Simulation summary

crystal; symmetry; method; result
Ag2 In2 S5 Zn1; Cm; r2SCAN; electron effective mass m* 0.14 m0
Ge2 Ir1 Ni2 Ti1; P4mm; PBEsol; formation energy from the elements -0.4 eV atom⁻¹